Sc5Si3 [P63/mcm] by r2SCAN => maximum ρλ over the transport axes 35.0 ×10⁻¹⁶ Ω m²
monoclinic CdCuGe2O6 [C2/c] by r2SCAN+U => formation energy per atom -1.57 eV atom⁻¹
tetragonal Ga3Pt4LaSr2 [P-4m2] by r2SCAN => magnitude of the La quadrupole coupling constant 95.7 MHz, frequency of the uppermost La NQR line 20.5 MHz
orthorhombic CuCe2CsTeSe3 [Cmcm] by r2SCAN+rVV10 => calculated E_gap 0.61 eV
cubic Rh6Fe2B [Fm-3m] by r2SCAN (remark: metallic, and in good metals electrons carry most of the heat) => Pugh's ratio B/G 2.34, speed of longitudinal sound waves 5.98 km s⁻¹, transverse wave speed c_T 3.12 km s⁻¹, average sound speed v_avg 3.49 km s⁻¹, θ_D 441 K, theoretical minimum κ_L 1.2 W/mK
HfZr9In2 [P4/mmm] by r2SCAN => B_0 98 GPa
Sc6Ag2CO [Fm-3m] by r2SCAN => calculated E_gap 0.00 eV
RuIr5Ga4 [P4/mmm] by r2SCAN => average volume per atom 13.9 Å3/atom